DFT results

We ran rev-vdW-DF2 on Ge in place of one Ru atom 0.3 Å below the Ru(10-11) surface and found that its height of Ge above the clean surface's top atoms is -0.08 Å, its displacement of Ge from the lattice site is 0.22 Å, its distance from Ge to the nearest Ru is 2.63 Å, its Bader charge of Ge is 0.12 e and its largest displacement of a host atom is 0.07 Å.
When Ge in place of one Si atom 0.4 Å below the Si-terminated NbSi2(10-12) surface is calculated with rev-vdW-DF2, the height of Ge above the clean surface's top atoms is -0.22 Å, the displacement of Ge from the lattice site is 0.17 Å, the distance from Ge to the nearest Si is 2.55 Å, the distance from Ge to the nearest Nb is 2.74 Å, the Bader charge of Ge is -0.35 e and the largest displacement of a host atom is 0.02 Å.
We ran rev-vdW-DF2 on a substitutional Ge atom in the top layer of Mo(100) and found that its height of Ge above the clean surface's top atoms is 0.08 Å, its displacement of Ge from the lattice site is 0.23 Å, its distance from Ge to the nearest Mo is 2.72 Å, its Bader charge of Ge is -0.46 e and its largest displacement of a host atom is 0.22 Å.
We ran rev-vdW-DF2 on Ge substituting for one Ir atom 0.7 Å beneath the stepped Ir(211) surface and found that its height of Ge above the clean surface's top atoms is -0.53 Å, its displacement of Ge from the lattice site is 0.25 Å, its distance from Ge to the nearest Ir is 2.63 Å, its Bader charge of Ge is 0.57 e and its largest displacement of a host atom is 0.11 Å.
We ran rev-vdW-DF2 on Ge in place of one Ni atom 4.4 Å below the Ni-terminated δ-Ni2Si(100) surface (axes b < a < c) and found that its height of Ge above the clean surface's top atoms is -4.28 Å, its displacement of Ge from the lattice site is 0.31 Å, its distance from Ge to the nearest Ni is 2.40 Å, its distance from Ge to the nearest Si is 2.57 Å, its Bader charge of Ge is 0.13 e and its largest displacement of a host atom is 0.33 Å.
When Ge in place of one Si atom in the top plane of the Mo/Si-terminated tetragonal MoSi2(110) surface is calculated with rev-vdW-DF2, the height of Ge above the clean surface's top atoms is 0.22 Å, the displacement of Ge from the lattice site is 0.22 Å, the distance from Ge to the nearest Si is 2.58 Å, the distance from Ge to the nearest Mo is 2.64 Å, the Bader charge of Ge is -0.19 e and the largest displacement of a host atom is 0.06 Å.